At the r2SCAN+rVV10 with HSE06 band edges level, a Mo (110) contact to PbI₂ (0001), coincidence cell 2 (remark: this method failed a lab check: a barrier's change between two metals on one substrate) shows an n-type SBH of 0.00604 eV and a p-type SBH of 2.19 eV.
According to r2SCAN+rVV10 with HSE06 band edges, a FePt (101) contact to BeO₂H₂ (101) (remark: this method failed a lab check: a barrier's change between two metals on one substrate) has an n-type SBH of 2.49 eV and a p-type SBH of 5.11 eV.
According to r2SCAN+rVV10 with HSE06 band edges, a CuAl (001) contact to KMgF₃ (100) (remark: this method failed a lab check: a barrier's change between two metals on one substrate) has an n-type SBH of 3.66 eV and a p-type SBH of 6.14 eV.
According to r2SCAN+rVV10 with HSE06 band edges, CoSi₂ (111)/1L-WSSe (Se side down) (remark: this method failed a lab check: a barrier's change between two contacts, against spectra) has an n-type SBH of 1.66 eV and a p-type SBH of 0.265 eV.
At the r2SCAN+rVV10 with HSE06 band edges level, TiN (100)/1L-ZrNCl (remark: this method failed a lab check: a barrier's change between two contacts, against spectra) shows an n-type SBH of -0.0135 eV and a p-type SBH of 2.89 eV.
According to r2SCAN+rVV10 with HSE06 band edges, Cmcm TiSi2(001) on Fm-3m Na2Se(111) (remark: this method failed a lab check: a barrier's change between two metals on one substrate) has an n-type SBH of 1.47 eV and a p-type SBH of 1.48 eV.
At the r2SCAN+rVV10 with HSE06 band edges level, a Be (0001) contact to orthorhombic SrZrO₃ (010) (remark: this method failed a lab check: a barrier's change between two metals on one substrate) shows an n-type SBH of 1.81 eV and a p-type SBH of 3.49 eV.
According to r2SCAN+rVV10 with HSE06 band edges, Ni(001) on LiF(001) (rock salt structure) has an n-type SBH of 6.11 eV.
At the r2SCAN with HSE06 band edges level, Mg on ZnSe(001) (remark: this method failed a lab check: a barrier's change between two contacts on one III–V crystal; this method failed a lab check: a barrier's change between two nitrides or other such compounds on Si or Ge) shows an n-type SBH of 0.654 eV and a p-type SBH of 1.64 eV. In experiments on Mg on ZnSe, the Schottky barrier for electrons is 0.7 eV (298 K, vacuum-cleaved surface, photoresponse).
According to r2SCAN+rVV10 with HSE06 band edges, an Al (100) contact to CuGaO₂ (011̄2) (remark: this method failed a lab check: a barrier's change between two metals on one substrate) has an n-type SBH of 0.608 eV and a p-type SBH of 1.83 eV.
According to r2SCAN+rVV10 with HSE06 band edges, the Nb (110)–MgO (110) interface has an n-type SBH of 2.46 eV.
According to r2SCAN+rVV10 with HSE06 band edges, Ag (111)/1L-antimonene (remark: this method failed a lab check: a barrier's change between two contacts, against spectra) has an n-type SBH of 0.571 eV and a p-type SBH of 0.898 eV.
At the r2SCAN with HSE06 band edges level, the GaSb (110)–Pb interface (remark: this method failed a lab check: a barrier's change between two contacts on one III–V crystal; this method failed a lab check: a barrier's change between two nitrides or other such compounds on Si or Ge) shows an n-type SBH of 0.523 eV and a p-type SBH of 0.0141 eV.
According to r2SCAN+rVV10 with HSE06 band edges, a TiSi₂ (111) (Fddd) contact to SrMg₂As₂ (0001), coincidence cell 4 (remark: this method failed a lab check: a barrier's change between two metals on one substrate) has an n-type SBH of 0.807 eV and a p-type SBH of 1.05 eV.
At the r2SCAN+rVV10 with HSE06 band edges level, a Ti (0001) contact to Al₅C₃N (0001) (remark: this method failed a lab check: a barrier's change between two metals on one substrate) shows an n-type SBH of 0.741 eV and a p-type SBH of 1.56 eV.
According to r2SCAN+rVV10 with HSE06 band edges, Mg (0001)/1L-PtS₂ (remark: the sheet didn't stay whole; this method failed a lab check: a barrier's change between two contacts, against spectra) has an n-type SBH of 1.26 eV and a p-type SBH of 1.39 eV.